DFT results

With LAK on r²SCAN geometries, we obtain for a Ga atom (bonded to 4 O at 1.81 to 1.85 Å) in amorphous In-Ga-O with In:Ga = 1:5 (defect-free, quenched sample 8) (remark: such values missed their lab check; a learned potential made the glass; the sign means little, as η is near 1) a quadrupole coupling C_Q of ⁷¹Ga of 6.1 MHz.
Calculations on a Ga atom (bonded to 5 O; 3.64 Å from the defect) (the higher in coupling of 2 such) at interstitial H (charge +1; as a hydroxyl; nearest metals Ga at 2.4 Å, Ga at 2.4 Å, Ga at 2.8 Å, Zn at 2.9 Å and Ga at 3.0 Å) in amorphous multicomponent oxide with In, Ga and Zn cations in a mole ratio of 1:4:1 with LAK on r²SCAN geometries (remark: such values missed their lab check; a learned potential made the glass) yield a quadrupole coupling C_Q of ⁷¹Ga of -7.6 MHz.